Simulation summary

r²SCAN+rVV10 predicts that Cs₂RbTl₂Br₇ (I4/mmm, No. 139) has a volume per atom of 39.4 Å³ per atom.
r2SCAN gives BaCa₂Au₂ (Cmc2₁, No. 36) a volume per atom of 31.7 Å³ per atom.
r2SCAN predicts that ScZr₄Cu (P4/mmm, No. 123) has a volume per atom of 21.6 Å³ per atom.
r²SCAN+rVV10 predicts that C₁₉H₁₅NO₄ (P1̄, No. 2) has a volume per atom of 9.0 Å³ per atom.
r2SCAN predicts that Sc3Zr13 (Amm2) has a volume per atom of 23.5 Å³ per atom.
r²SCAN+rVV10 predicts that Pd₂PTe₂ (P6₃/mmc, No. 194) has a volume per atom of 20.8 Å³ per atom.
r2SCAN gives Pt₅Cu₂Si (Pbam, No. 55) a volume per atom of 14.0 Å³ per atom.
r2SCAN predicts that Cs₂NaEuF₆ (Fm3̄m, No. 225) has a volume per atom of 18.9 Å³ per atom.
r2SCAN predicts that CaMg₂CuAu₄ (R3̄m, No. 166) has a volume per atom of 18.9 Å³ per atom.
r²SCAN+rVV10 gives C11H9N5S (P-1) a volume per atom of 10.6 Å³ per atom.
r2SCAN predicts that LiAmCl4 (I41/a) has a volume per atom of 23.6 Å³ per atom.
r2SCAN predicts that AgZn2 (Fd-3m) has a volume per atom of 15.0 Å³ per atom.
r2SCAN gives Zr4AlGeC2 (P-6m2) a volume per atom of 17.0 Å³ per atom.
r2SCAN gives CaAu₃Ge (P4/nmm, No. 129) a volume per atom of 21.0 Å³ per atom.
r²SCAN+rVV10 gives ordered Rb₀.₅Na₀.₅AgBr₂ (I222, No. 23) a volume per atom of 30.3 Å³ per atom.
r²SCAN+rVV10 gives Ca₂SI₂ (R3̄m, No. 166) a volume per atom of 32.1 Å³ per atom.